Calculated properties

An O atom (bonded to 2 In and 2 Zn at 1.93 to 2.34 Å) in non-crystalline InGaZnO4 formed by cooling at 3 kelvin per picosecond (defect-free, quenched sample 1) was studied in HSE06 on r2SCAN geometries (remark: such values missed their lab check; a learned potential made the glass), where its ¹⁷O QCC (C_Q) equals 2.39 MHz.